First-principles data

We ran r²SCAN and HSE06 on GdMoO4Br (P-1, triclinic) and found that its static dielectric constant ε0 is 10.4.
When hole-type charge carriers in laurionite-type Ba(OH)I is calculated with HSE06 with spin–orbit coupling, the Seebeck coefficient S at T = 600 K and doping concentration 1e+18 cm⁻³ is 704 μV K⁻¹, the Seebeck coefficient S at T = 600 K and doping concentration 1e+19 cm⁻³ is 506 μV K⁻¹, the Seebeck coefficient S at T = 600 K and doping concentration 1e+20 cm⁻³ is 316 μV K⁻¹ and the Seebeck coefficient S at T = 600 K and doping concentration 1e+21 cm⁻³ is 159 μV K⁻¹.
When InGeSe (R-3m, rhombohedral) (absolute temperature 600 K) is calculated with r²SCAN+rVV10, the κL along a in a single 100 nm grain is 4.7 W/(m K), the phonon thermal conductivity in the b direction inside one 100 nm grain is 4.7 W/(m K) and the grain-interior phonon thermal conductivity parallel to c at 100 nm grain size is 0.53 W/(m K).
When Sr4Al6O12S (I-43m) is calculated with r2SCAN meta-GGA, the rms vibrational amplitude of strontium along a single axis at T = 0 K is 0.045 angstrom, the rms vibrational amplitude of aluminum along a single axis at T = 0 K is 0.044 angstrom, the rms vibrational amplitude of oxygen along a single axis at T = 0 K is 0.063 angstrom and the rms vibrational amplitude of sulfur along a single axis at T = 0 K is 0.059 angstrom.